scalar-relativistic r2SCAN run on an isolated pair of neutral P and Rb atoms, lowest electronic state found, classical scattering by the repulsive part of the potential, P striking Rb at rest, by laboratory energy (remark: not checked against measurements) finished: Sn at 136 eV = 213 eV Å², Sn at 409 eV = 368 eV Å², Sn at 1362 eV = 581 eV Å², Sn at 4087 eV = 818 eV Å²
r2SCAN+rVV10 run on clean (100) face of silicon with p(2×2)-ordered buckled dimers, band of the N-C stretch of CH2 bonded to C and N (mixed with the rock of CH3 bonded to C; the lower in wavenumber of 2 such; 2 modes per cell) at the reacting site after the step Hf(NEtMe)4 → Hf(NEtMe)3* + NEtMe*, 1.2 nm² cell (remark: the product may have lower forms) finished: average length of the stretching bonds = 1.480 Å, Cartesian force constant of the bonded pair projected onto the bond axis = 15.5 eV/Å², contribution of the assigned motion to the band = 28 %
transition-state theory on r2SCAN+rVV10 run on bare Cu(111), reaction [C6H6N]* + HfCp(NMe2)3 → NMe2* + [C6H6N]Hf(C5H5)(NMe2)2 (HfCp(NMe2)3 = (cyclopentadienyl)tris(dimethylamido)hafnium) at a full inhibitor layer of aniline (bound by aniline → C6H6N* + ½ H2; 5.4 per nm²), 1.48 nm² cell, gas at 10 Pa (remark: not checked against measurements; a surface atom is drawn up, over an unknown barrier; an inhibitor lifts off the surface, over an unknown barrier; from a constrained structure, not a true saddle; with estimated vibrations) finished: Arrhenius activation energy for reaction from the adsorbed state (250 °C) = 3.00 eV, log10 of the pre-exponential factor for the reaction from the adsorbed state in s⁻¹ at 250 °C = 12.7, log10 k_fwd (k_fwd in s⁻¹, adsorbed reactant) at 250 °C = -16.2, lg of the reactive collision probability at the surface at 250 °C = -30.3
r2SCAN meta-GGA run on amorphous indium gallium zinc oxide with an atomic ratio of In:Ga:Zn = 1:1:2, O atom (bonded to 1 In, 1 Ga and 1 Zn; 3.74 Å from the defect) at interstitial H (charge -1; as a hydroxyl; nearest metals Ga at 2.3 Å, Zn at 2.4 Å, Zn at 2.5 Å, Ga at 2.6 Å and In at 2.8 Å) (remark: such values missed their lab check; a learned potential made the glass; metals trap two of the electrons, and in HSE06 such forms are almost never as stable as charge +1; includes a lasting rearrangement of the glass) finished: ¹⁷O quadrupolar coupling constant C_Q = 5.87 MHz, ηQ = 0.25
optB88-vdW//rev-vdW-DF2 run on reaction Me-amd* + O* → CH3NC(CH3)NCH2* + OH* on Rh(111), Me-amd: N,N'-dimethylacetamidinate (remark: the same calculation in rev-vdW-DF2 missed its lab check) finished: activation energy relative to the separately adsorbed reactants = 1.26 eV
DD-r2SCAN run on GaN, substitutional Cr impurity at the Ga site, net spin 2 μB at charge +1 and 3 μB at charge 0 finished: transition level ε(+1/0) measured from the VBM = 2.13 eV, transition level ε(+1/0) measured down from the CBM = 1.56 eV
transition-state theory on r2SCAN+rVV10 run on amorphous SiO2 surface bearing 4.1 OH groups per nm², reaction O-H* + Ru(chd)(CO)3 → O-Ru(CO)3(chd·H)* (Ru(chd)(CO)3 = tricarbonyl(1,3-cyclohexadiene)ruthenium) at a full inhibitor layer of trimethoxy(propyl)silane (bound by Si(nPr)(OMe)3 + H* → SiC5H13O2* + CH4O; 2.8 per nm²), less one molecule per cell,, 1.45 nm² cell, gas at 10 Pa (remark: not checked against measurements; one patch of a glass that a learned potential made; the product can fall back, so it assumes a further step that takes 1 s; the slab has a lower form; with estimated vibrations) finished: log10(r_net / s⁻¹) per site at 150 °C, competing reactions neglected = -22.9, log10(r_net / s⁻¹) per site at 250 °C, competing reactions neglected = -21.5, log10(r_net / s⁻¹) per site at 350 °C, competing reactions neglected = -20.5
r2SCAN+rVV10//rev-vdW-DF2 run on reaction NiCl2* + SiCl3* → NiCl* + SiCl4* on the Ni/Si-terminated NiSi(111) surface (remark: the same calculation in rev-vdW-DF2 missed its lab check; a lower minimum lies just before the saddle; further bonds break past the saddle; the top lies below the separated reactants or products) finished: activation energy relative to the separately adsorbed reactants = 0.50 eV
HSE06 on r2SCAN geometries run on amorphous indium gallium zinc oxide with an atomic ratio of In:Ga:Zn = 5:1:6, In atom (bonded to 5 O at 2.14 to 2.32 Å), defect-free, quenched sample 4 (remark: such values missed their lab check, which had only other elements; a learned potential made the glass) finished: ¹¹⁵In quadrupole coupling C_Q (eQV_zz/h) = 188 MHz
r2SCAN+rVV10 run on layered hexagonal phase of AlN containing magnesium at 16.7% and zirconium at 16.7% of the cation sites, constrained to stay flat, stress-free, one quasi-random Al32Mg8Zr8N48 cell finished: cell volume normalised by the number of cation sites = 21.74 Å3, axial ratio c/a = 1.261
ωB97X-D3(BJ) run on gaseous IrCl3(NH2)⁺, singlet, cation of: amidotrichloroiridium finished: zero-point energy = 0.855 eV, minimum harmonic frequency ω_min = 100 1/cm, highest harmonic frequency ω_max = 3596 1/cm
PBEsol ΔSCF on HSE06 geometries run on SiO2 on Si(001) (model 3), Si atom (bonded to 1 F at 1.61 Å and 3 Si at 2.36 to 2.42 Å; bonded to the added F; 0.8 Å into the Si from the interface) at a Si dangling bond (backed by three Si) with added F (charge 0; 0.1 Å into the Si from the interface) in a stack (remark: atoms' shifts narrowly missed their lab check; one small model of the interface; the frozen core made Si's shifts 12% too large in test molecules) finished: ΔEB(Si 2p) relative to the same atom in the defect-free system = 0.98 eV, initial-state component of the Si 2p CLS vs. the same atom in the defect-free cell = 0.86 eV, final-state relaxation contribution to the Si 2p BE shift vs. the same atom with no defect = 0.12 eV
DD-RSH-CAM run on ordered In0.125Al0.875N (Cm), substitutional Cr impurity at the In site, an ordered alloy finished: Cr–N nearest-neighbour bond length for charge +1 = 1.85 Å, off-centre displacement of the Cr atom at charge +1 = 0.03 Å, Cr–N nearest-neighbour bond length for charge 0 = 1.94 Å, off-centre displacement of the Cr atom at charge 0 = 0.05 Å, Cr–N nearest-neighbour bond length for charge -1 = 2.04 Å, off-centre displacement of the Cr atom at charge -1 = 0.04 Å
LDA on r2SCAN+rVV10 geometries run on wurtzite Al0.67Sc0.33N(0001) capacitor with short-circuited Al(111) electrodes, 8 cation planes thick, ordered alloy with zigzag chains of the rarer cation, fcc Al strained to fit the film, abrupt single-domain model, with 2/3 N added for each outermost cation at its top interface, polarized toward the top interface (remark: not checked against measurements; an electrode reconstructed) finished: out-of-plane electric field in the film (negative when opposite to the polarization) = 0.0 MV/cm
DFT (PBEsol) run on wurtzite ZnO with Mg on 4.17% of the cation sites, stress-free, one quasi-random Zn46Mg2O48 cell, uniform polarization reversal through the layered hexagonal structure (remark: not checked against measurements) finished: polarization reversal barrier = 113.8 meV per formula unit, energy difference between the reversed and initial states at fixed dopant positions = 0.0 meV per formula unit
r2SCAN+SOC + Boltzmann transport with a constant relaxation time run on LaAuSb2 (P4/nmm), r2SCAN structure (remark: the same calculation in r2SCAN missed its lab check on Hall coefficients for a constant mean free path; without dispersion, so weakly bound layers or chains may lie too far apart; the mean Hall coefficient's sign depends on the scattering that is assumed; so anisotropic that a polycrystal's value can lie far from the mean) finished: ordinary Hall effect (OHE) coefficient in a weak a-axis magnetic field at 295 K (negative for electrons) = -17.3 ×10⁻¹⁰ m³/C, ordinary weak-field Hall coefficient at 295 K with the field along the c axis (negative for electron-like carriers) = 0.756 ×10⁻¹⁰ m³/C, ordinary RH at 295 K (low-field limit, directional average, negative if electron-like) = -11.2 ×10⁻¹⁰ m³/C
ωB97M-V without VV10//ωB97X-D3(BJ) run on gaseous RuF(OH), name: fluoro(hydroxo)ruthenium (remark: not checked against measurements) finished: mean static electronic polarizability volume α′ = 5.82 Å3
r2SCAN+rVV10+SOC run on interstitial N inside the layer in free-standing monolayer 2H-MoTe2 (remark: the same atoms are lower as another defect; such values missed their lab check) finished: transition level ε(+1/0) measured from the VBM = 0.02 eV, transition level ε(+1/0) measured down from the CBM = 1.02 eV, vacuum-referenced (+1/0) charge transition level = -4.93 eV, transition level ε(0/-1) measured from the VBM = 1.31 eV, transition level ε(0/-1) measured down from the CBM = -0.27 eV, vacuum-referenced (0/-1) charge transition level = -3.63 eV
ωB97M-V//ωB97X-D3(BJ) run on gas-phase dissociation GaMeEt⁺ → GaEt⁺ + CH3 (remark: not checked against measurements) finished: ΔE_diss(0 K) = 2.99 eV
r2SCAN ΔSCF on r2SCAN+rVV10 geometries run on HfO2(-111) (monoclinic, hydroxylated, 2.3 terminal OH nm⁻² + 2.3 bridging OH nm⁻²), surface O atom (bonded to 3 Hf, and to Hf of the adsorbate; 1.5 Å below the adsorbate-free surface's top heavy atom) beside the adsorbed product of the step O-HfCl3* + H2O → O-HfCl2(OH)* + HCl (earlier: HfCl4 binds at O-H and loses Cl as HCl), coverage 0.76 per nm² (remark: its lab check passed, but had no case like this; the product may have lower forms) finished: binding energy Eb of the oxygen 1s level with respect to the vacuum level of the surface without adsorbates (calibrated to one measured line) = 535.12 eV, O 1s core-level shift with respect to the substrate line = -0.08 eV, O 1s BE shift from the substrate line (initial-state part only) = -0.15 eV, O 1s core-level shift from the substrate line (final-state part only) = 0.07 eV
ωB97M-V/SMD//B3LYP-D4 run on the aqueous cleavage of the Si-O bond of Si(CH3)2(OH)-OSi(OH)3 (a cluster model of a low-k organosilicate) by water, 3 further explicit waters, in pure water, associative path (remark: this method missed its lab check) finished: ΔE_elec of the reactant complex vs. separated reactants = -58.4 kJ mol⁻¹, electronic energy of the first saddle point (Si–O bond making with 2 H transfers) relative to the separated-reactant asymptote = 65.0 kJ mol⁻¹, electronic energy change from the separated reactants to the first intermediate (adduct) = 59.8 kJ mol⁻¹, electronic energy of the hydrogen-transfer transition state (TS2) referenced to the infinitely separated reactants = 63.9 kJ mol⁻¹, electronic energy of the second intermediate (adduct) relative to the isolated reactants = 54.6 kJ mol⁻¹, electronic energy of the third transition state relative to the separated reactants (Si-O breaks and 3 H transfers) = 72.6 kJ/mol
DD-PBE0 on HSE06 geometries run on sinoite (Si2N2O), defect pair of a Si monovacancy and an O monovacancy, charge -1, spin 1/2, about C1 symmetry, nucleus: N with 2 Si at 1.63 Å, 3.05 Å from the atom with the most spin finished: isotropic hyperfine parameter A_iso of ¹⁴N = 9.84 MHz, ¹⁴N anisotropic hyperfine constant b (A∥ = a + 2b) = 1.70 MHz, local spin population from Voronoi analysis = 0.032 electrons
r2SCAN-D4//ωB97X-D3(BJ) run on gas-phase dissociative ionization e⁻ + GeMe3(Me-amd) → GeMe2(Me-amd)⁺ + CH3 + 2 e⁻, Me-amd: N,N'-dimethylacetamidinato (remark: not checked against measurements) finished: Eth (thermochemical, 0 K) = 7.49 eV
r2SCAN meta-GGA run on t-phase Hf0.5Zr0.5O2 (P42/nmc) with 6.25% Y (cation-site basis) and 1.56% compensating O vacancies (O-site basis), clamped to the polar phase's (111) plane at -2% biaxial strain, in its own lowest orientation, one quasi-random Hf15Zr15Y2O63 cell (remark: not checked against measurements; the tetragonal cell is distorted, and is tetragonal only on average) finished: theoretical energy gap (counting any defect levels) = 4.68 eV